| compound | space group | system | theory | remark | result |
|---|---|---|---|---|---|
| Sr7CaMn4Fe4O24 | R3m | - | r2SCAN+U | - | shear modulus of elasticity 102 GPa; modulus of elasticity in tension 252 GPa |
| Mg₄Ni₅Sb₄ | R3m | - | r2SCAN+rVV10 | - | volume per atom 17 Å3/atom |
| Ag₂BeSiS₄ | I4̄ | - | r2SCAN | - | hydrogenic acceptor level depth EA − EV 225.4 meV; aB* of a hydrogen-like acceptor 3.9 angstrom; hydrogenic donor binding energy 54.8 meV; hydrogenic donor radius 15.6 angstrom; effective static dielectric constant seen by a point charge 8.4 |
| Rb₂HgSiSe₄(110) | I4̄2m | - | r2SCAN | may be polar | specific surface energy 0.7 J/m2 |
| ordered CdSn₀.₅Si₀.₅As₂ | I4̄ | Sn-site Y (Y_Sn) | the study of a defect (r2SCAN+rVV10, against HSE06's band edges) | - | defect formation energy E_f (EF at midgap, most favorable chemical potentials) 1.98 eV; defect formation energy E_f (most stable site, EF at mid-gap, growth conditions favoring the defect) 1.98 eV |
| zircon-type SmAsO₄ | - | - | r2SCAN | - | density 5.79 g/cm³; energy relative to competing phases -262 meV atom⁻¹ |
| SrSe₂O₅(101) | P1̄ | - | r2SCAN | - | specific surface energy 0.3 J/m2 |
| β-WB | Cmcm | dilute Hf solute | r2SCAN | - | solution energy of Hf -1.65 eV; dissolution energy of hafnium at saturation 0.53 eV; Hf solute misfit volume ΔV 3.4 Å3 |
| Si2Se | Pmmn | - | HSE06 | - | calculated direct band gap 0.19 eV |
| CrNi₆Cu(112) | P4/mmm | - | r2SCAN | - | WF 4.9 eV |
| SrYCuS₃ | Pnma | elements: metals | r2SCAN | - | formation energy E_f of the most favorable swap defect between two different elements 1.48 eV |
| MnSc₁₆Ge₁₅O₅₆ | R3̄m | - | r2SCAN | - | density 5.17 g/cm³; energy relative to competing phases 0 meV atom⁻¹; energy of cohesion 6.02 eV per atom |
| CuNiS₂ | R3m | - | r2SCAN+rVV10 | - | net magnetization 0.3 μB per atom |
| Zr₂Rh₆H | Fm3̄m | - | r2SCAN | - | bulk modulus B 233 GPa |
| NdCo₂B₂ | I4/mmm | - | derived from r2SCAN, and from the RPA on the lowest face (on RPBE's orbitals, with r2SCAN's relaxation) | - | Gb/γs with b the interatomic spacing and γs from the RPA 10.3 |
| ThFe₂Ge₂ | I4/mmm | - | r2SCAN | - | density 9.21 g/cm³; energy relative to competing phases -7 meV atom⁻¹; energy of cohesion 5.03 eV per atom; N(EF) 0.35 per eV per atom |